Relaxed structures from a DFT study of the gas-phase protolysis MoOCl4 + PH3 → MoO(PH2)Cl3 + HCl

They can include metastable forms and fragments. Learned potentials proposed many of the starting structures.

A free molecule (3 Cl, 2 H, 1 Mo, 1 O and 1 P atoms, singlet), relaxed in ωB97X-D3(BJ):
8
pbc="F F F"
Mo -0.268 0.83 -0.028
Cl -0.46 0.203 -2.203
Cl -2.189 2.018 -0.059
Cl -0.439 0.354 2.187
O 1.148 1.649 -0.062
P 0.109 -1.62 0.056
H 1.056 -1.679 1.103
H 1.045 -1.754 -0.995

The reactants' complex (4 Cl, 3 H, 1 Mo, 1 O and 1 P atoms, singlet), relaxed in ωB97X-D3(BJ):
10
pbc="F F F"
Mo -1.259 -0.285 0.223
Cl -0.896 1.193 1.937
Cl -0.363 -1.926 1.539
Cl -0.856 -1.62 -1.598
Cl -1.377 1.512 -1.208
O -2.859 -0.571 0.43
P 1.425 0.302 -0.232
H 2.451 -0.487 0.329
H 1.882 1.577 0.155
H 1.85 0.305 -1.575
